Crystal	Case	Functional	Remark	Result
hydroxylated monoclinic HfO2(-111) surface (2.3 terminal OH/nm², 2.3 bridging OH/nm²)	Cl atom (bonded to Sn, and to Hf of the surface; Cl-Sn 2.57 Å, Cl-surface Hf 2.64 Å) of intact adsorbed SnCl4, θ = 0.76 nm⁻²	HSE06 ΔSCF on r2SCAN+rVV10 geometries	not checked against measurements; a bond of the surface opens	Cl 2p3/2 core-level shift (CLS) from the line of Cl bound to Sn in gas-phase SnCl4 -2.25 eV
clean (10-10) surface of β-Si3N4	Cl atom (bonded to H, and to Si of the surface) of intact adsorbed HCl, θ = 0.76 nm⁻²	r2SCAN ΔSCF on r2SCAN+rVV10 geometries	not checked against measurements; at best metastable, as a reacted form is lower; less sure, as electrons probably drifted into a level that the hole pulls down	Cl 2p3/2 core-level shift (CLS) from the line of Cl bound to H in gas-phase HCl 0.76 eV; final-state contribution to the Cl 2p3/2 core-level shift relative to Cl bonded to H in gas-phase HCl -2.13 eV